Calculated properties

In experiments on TaSe2 (P-3m1), a = 3.477, c = 6.272 Å (1T) and the density is 8.569 g/cm³ (1T).
Task: estimate the PBE+D3(BJ) result for 1T-TaSe2.
Answer: a 3.438 Å, lattice constant c 6.140 Å, calculated density 8.953 g cm⁻³, ⟨dNN⟩ 2.595 Å, minimum first-shell distance around Se 2.595 Å and longest Se–X distance (X = first-shell neighbor) 2.595 Å

Q: What does DFT (PBEsol) give for MnFeTi2O6 (R3, #146) (at 3 GPa)?
A: The a is 5.009 Å, the lattice constant c is 13.75 Å, the calculated density is 5.043 g cm⁻³, the ⟨dNN⟩ is 1.915 Å, the minimum first-shell distance around Fe is 2.009 Å and the longest Fe–X distance (X = first-shell neighbor) is 2.116 Å.

Q: What does PBE+D3(BJ) give for ZrPtS4 (C2/m, #12) (-1.5% biaxial strain in the (100) plane)?
A: The a is 12.63 Å, the b is 3.535 Å, the lattice constant c is 5.765 Å, the calculated density is 5.824 g cm⁻³, the ⟨dNN⟩ is 2.442 Å and the minimum first-shell distance around S is 2.417 Å.

Experiment gives Cu2GeS3 (Cc) a = 5.3 Å (on the paper's own axes). Experiment gives unstrained Cu2GeS3 (Cc) a density of 4.36 g/cm³.
Task: estimate the DFT (PBEsol) result for monoclinic Cu2GeS3 (-1% biaxial strain in the (001) plane).
Answer: a 6.320 Å, b 11.02 Å, lattice constant c 6.453 Å, calculated density 4.623 g cm⁻³, ⟨dNN⟩ 2.230 Å and minimum first-shell distance around S 2.211 Å